Computed values

When WNbO<sub>4</sub> (Cmmm) (+1.6% biaxial strain in the (001) plane, other dimensions held) is calculated with PBE (remark: doubtful: the average over energy may be far from the value at the Fermi level itself, and can even change the other way), the density of states within about 0.2 eV of the Fermi level is 0.518 states/eV per atom.
We ran r2SCAN on Sn<sub>2</sub>NiAg<sub>5</sub> (Pmm2) and found that its density of states within about 0.2 eV of the Fermi level is 0.339 states/eV per atom.
When SrSbP (P4/nmm) is calculated with SCAN (remark: doubtful: the k-mesh, or the interpolation on it, may be too coarse), the density of states within about 0.2 eV of the Fermi level is 0.089 states/eV per atom.
We ran PBEsol on SnAuAg (I4/mmm) (+3% uniaxial strain along [110], other dimensions held) and found that its density of states within about 0.2 eV of the Fermi level is 0.355 states/eV per atom and its uniaxial stress, positive in tension is 3.890 GPa.
When GaSb<sub>3</sub>Se<sub>2</sub>Te<sub>4</sub> (Cm) is calculated with LDA (remark: doubtful: the cells may differ in a second way, such as a distortion that only some of them made, so their differences needn't come from the stated change), the density of states within about 0.2 eV of the Fermi level is 0.160 states/eV per atom.
When AlGaLa<sub>2</sub>S<sub>6</sub> (P4/mmm) is calculated with LDA (remark: doubtful), the density of states within about 0.2 eV of the Fermi level is 0.188 states/eV per atom.
We ran PBEsol on Ta2VC3 (Immm) (+2.4% biaxial strain in the (100) plane) and found that its density of states within about 0.2 eV of the Fermi level is 0.447 states/eV per atom, its energy relative to the unstrained cell is 23.51 meV/atom and its mean in-plane stress, positive in tension is 15.24 GPa.
We ran PBEsol on alpha-ditantalum carbide and found that its density of states within about 0.2 eV of the Fermi level is 0.235 states/eV per atom.
When Cu2GePSb (P4mm) (on the lattice of Cu2GePAs) is calculated with PBE, the density of states within about 0.2 eV of the Fermi level is 0.323 states/eV per atom.
We ran r2SCAN on ZrPbNAs (P3m1) (at 1 GPa) and found that its density of states within about 0.2 eV of the Fermi level is 0.383 states/eV per atom and its mean Fermi velocity is 7.487 10⁵ m/s.
We ran revPBE on CoPdPt2Ge2Si2 (I4mm) (+1% biaxial strain in the (001) plane) and found that its density of states within about 0.2 eV of the Fermi level is 0.236 states/eV per atom, its energy relative to the unstrained cell is 2.046 meV/atom and its mean in-plane stress, positive in tension is 2.167 GPa.
When Pd<sub>3</sub>Ti<sub>3</sub>GeSi<sub>2</sub> (P-62m) (-2.4% biaxial strain in the (0001) plane) is calculated with r2SCAN, the density of states within about 0.2 eV of the Fermi level is 0.514 states/eV per atom, the energy relative to the unstrained cell is 15.34 meV/atom and the mean in-plane stress, positive in tension is -6.918 GPa.
When CuSnO<sub>2</sub> (P4mm) is calculated with r2SCAN+rVV10, the density of states within about 0.2 eV of the Fermi level is 0.377 states/eV per atom and the mean Fermi velocity is 3.727 10⁵ m/s.
When carborundum (C2/c) is calculated with optB86b-vdW (remark: doubtful: the cells may differ in a second way, such as a distortion that only some of them made, so their differences needn't come from the stated change), the density of states within about 0.2 eV of the Fermi level is 0.098 states/eV per atom.
When barium iron tantalate (P4/mmm) (on the lattice of Ba2ScTaO6) is calculated with revTPSS, the density of states within about 0.2 eV of the Fermi level is 0.203 states/eV per atom, the spin polarisation near the Fermi level is -58.24 % and the largest spin moment on one atom is 3.711 μB.
We ran PBE on rock-salt titanium(IV) carbide (Fm-3m) and found that its density of states within about 0.2 eV of the Fermi level is 0.150 states/eV per atom, its shear modulus (Hill average) is 182.0 GPa, its Young's modulus (Hill average) is 440.2 GPa, its elastic constant C11 is 517.5 GPa, its elastic constant C12 is 119.5 GPa and its elastic constant C44 is 171.5 GPa. Measurements on it find a shear modulus of 193 GPa (298 K), a Young's modulus of 440 GPa, a C11 of 500 GPa (NaCl structure), a C12 of 110 GPa (single crystal) and a C44 of 178 GPa (halite, single crystal).
When palladium (Fm-3m) is calculated with PBE, the density of states within about 0.2 eV of the Fermi level is 2.257 states/eV per atom, the mean Fermi velocity is 2.737 10⁵ m/s, the shear modulus (Hill average) is 44.30 GPa, the Young's modulus (Hill average) is 122.4 GPa, the elastic constant C11 is 204.5 GPa and the elastic constant C12 is 154.9 GPa. As measured, it has a shear modulus of 43 GPa (polycrystal, coarse-grained, fully dense), a Young's modulus of 117 GPa (fcc), a C11 of 227 GPa (fcc, 300 K) and a C12 of 177.1 GPa (single crystal, 293 K, ultrasonic).
When SnZn3Te4 (P4/mmm) (at 4 GPa) is calculated with PBEsol, the density of states within about 0.2 eV of the Fermi level is 0.292 states/eV per atom.
When ordered Ta<sub>0.5</sub>Nb<sub>0.5</sub>Ir (P4/mmm) is calculated with PBE, the density of states within about 0.2 eV of the Fermi level is 0.770 states/eV per atom.
When Ta2W3Nb (Cmm2) is calculated with PBEsol, the density of states within about 0.2 eV of the Fermi level is 0.732 states/eV per atom.
When CuFeSe2 (P3m1) (-1.5% biaxial strain in the (0001) plane) is calculated with LDA, the density of states within about 0.2 eV of the Fermi level is 1.120 states/eV per atom, the mean Fermi velocity is 2.050 10⁵ m/s, the spin polarisation near the Fermi level is -37.13 % and the largest spin moment on one atom is 2.911 μB.
We ran LDA on ordered Hf<sub>0.5</sub>Zr<sub>0.5</sub>B (P4/mmm) (on the lattice of HfZrC2) and found that its density of states within about 0.2 eV of the Fermi level is 0.508 states/eV per atom and its mean Fermi velocity is 6.949 10⁵ m/s.
We ran RPBE on AlCuTi<sub>2</sub> (Pmmm) (on the lattice of Mn2CuAl) and found that its density of states within about 0.2 eV of the Fermi level is 0.948 states/eV per atom and its mean Fermi velocity is 2.929 10⁵ m/s.
We ran PBE on VNbTa (Imma) (-1.5% biaxial strain in the (001) plane) (remark: doubtful: the average over energy may be far from the value at the Fermi level itself, and can even change the other way) and found that its density of states within about 0.2 eV of the Fermi level is 0.986 states/eV per atom.